| compound | symmetry | case | method | remark | result |
|---|---|---|---|---|---|
| Cd4HgSTe4 | R3m | - | Stillinger-Weber (force field) | - | lowest optical phonon at the zone centre (negative if imaginary) 29.07 cm⁻¹ |
| AuNi2MgN | P4/mmm, no. 123 | - | DFT-r2SCAN | - | energy of formation -0.25 eV per atom |
| Pd2HfTe6 | R-3, no. 148 | - | WC | doubtful: it includes the strain energy of another functional's geometry | energy of mixing from PdTe2 and HfTe2 in the P-3m1 structure 110.9 meV/atom |
| Ga2Pd2CaSr | P-3m1, no. 164 | - | DFT-HSE06 | - | density of states within about 0.2 eV of the Fermi level 0.524 states/eV per atom |
| GaRh2V | P4/mmm, no. 123 | - | PET-MAD-S 1.6 (machine-learned potential) | - | bulk modulus 202 GPa |
| zinc-blende BP | F-43m, no. 216 | -2.4% (111) biaxial strain | DFT-PBEsol | - | energy relative to the unstrained cell 21.09 meV/atom; mean in-plane stress, positive in tension -12.06 GPa |
| AlGa2ZnIr2Ti3 | Amm2, no. 38 | - | DFT-PBEsol | - | bulk modulus 169 GPa |
| Al4InN3As2 | R3m, no. 160 | fixed InGa4N3As2 cell | DFT-PBEsol | without LO-TO splitting | top optical phonon 677 cm⁻¹ |
| K2MgCaI6 | Pm, no. 6 | - | rVV10 | - | bulk modulus 17 GPa |
| Cd3Sr2O5 | Immm, no. 71 | fixed Sr2Zn3O5 cell | HISS | doubtful | computed band gap 1.39 eV |
| PdMoHf2 | Fm-3m, no. 225 | - | DFT (LDA) | - | elastic constant C44 76.66 GPa; Poisson's ratio (Hill average) 0.316; longitudinal speed of sound in a polycrystal 4.658 km/s; transverse speed of sound in a polycrystal 2.416 km/s; elastic Debye temperature 313.4 K |
| Cd2AsCl | I-42d, no. 122 | - | PBEsol+D3 | - | hole mass (harmonic mean over directions) 3.523 m_e; elastic constant C11 40.96 GPa; elastic constant C12 47.97 GPa; elastic constant C13 44.90 GPa; elastic constant C33 72.91 GPa |
| LiNa2Sb | F-43m, no. 216 | - | optB88-vdW | - | volume 23.0 Å³ per atom |
| AlWS4 | Cmmm, no. 65 | - | DFT-r2SCAN | - | density of states within about 0.2 eV of the Fermi level 0.569 states/eV per atom |
| Ag3PdTi4 | P4/mmm, no. 123 | - | DFT-PBEsol | - | density of states within about 0.2 eV of the Fermi level 1.191 states/eV per atom; shear modulus (Hill average) 44.12 GPa; Young's modulus (Hill average) 119.6 GPa; elastic constant C11 187.8 GPa; elastic constant C12 103.9 GPa; elastic constant C13 117.2 GPa |
| In2NaSbTe2 | I-4m2, no. 119 | - | DFT-PBEsol | doubtful: the gap is so narrow that the bands may be inverted | hole mass (harmonic mean over directions) 0.154 m_e |